Formula  Case  Theory  Remark  Result
interstitial-type O defect near the boundary of non-crystalline ZrO2 on non-crystalline Al2O3  4.4 Å into amorphous ZrO2 from interface 2, bonded to 2 O + 1 Zr at charge +2 and to 3 Zr at charge -2  HSE06 hybrid DFT  one site in one model; a metastable level; includes a wider rearrangement of the stack; the defect moves or rebonds away from this site; its depth differs with its charge; this method missed its lab check; includes rebonding  vertical trap level E_T − E_V(a-ZrO2) for charge -1 → -2 3.48 eV; reorganisation energy released in charge state -2 after vertical charge transition from -1 1.89 eV; vertical trap level E_T − E_V(a-ZrO2) for charge -2 → -1 0.09 eV; reorganisation energy released in charge state -1 after vertical charge transition from -2 1.50 eV; mass-weighted distortion ΔQ (-1/-2) 6.1 amu^½ Å
V_O defect in the interface region of a-ZrO2 on a-SiO2  1.3 Å from interface 2 in a-ZrO2, coordinated by 3 Zr  HSE06 hybrid DFT  one site in one model; a metastable level; this method missed its lab check; includes rebonding  vertical trap level E_T − E_V(a-ZrO2) for charge +1 → 0 4.90 eV; reorganisation energy released in charge state 0 after vertical charge transition from +1 1.10 eV; vertical trap level E_T − E_V(a-ZrO2) for charge 0 → +1 2.66 eV; reorganisation energy released in charge state +1 after vertical charge transition from 0 1.14 eV; mass-weighted distortion ΔQ (+1/0) 6.5 amu^½ Å